hybrid DFT (HSE06) gives the (001) facet of HfScZr2 [Pnma] (19.2-Å-thick slab) a work function of 3.24 eV. DFT (r2SCAN) predicts that the (001) surface of AuIn8Bi2 [C2/m] (14.5 Å film) has a work function of 4.05 eV. DFT (r2SCAN) predicts that the (001) surface of MgY2 [Cmcm] (8.1 Å film) has a work function of 3.48 eV. HISS predicts that the (110) facet of La5NS4 [I4/mmm] (8.6-Å-thick slab) has a work function of 1.89 eV. r²SCAN+D3(BJ)-ATM predicts that chlorine on the sulfur site in a sheet of Mo2SSe2Te (1/6 substitution) (remark: doubtful) has a work function of 4.11 eV. HSE03 predicts that the (001) surface of NbCoGe [Pnma] (10.6 Å film) has a work function of 3.96 eV. r²SCAN+D3(BJ) gives a nanosheet of GaInSSe2 [R3m] (3-layer slab) (remark: doubtful) a work function of 3.56 eV. hybrid DFT (HSE06) gives the (11-20) facet of Au3Bi3In4 [P3m1] (6.7-Å-thick slab) a work function of 4.22 eV.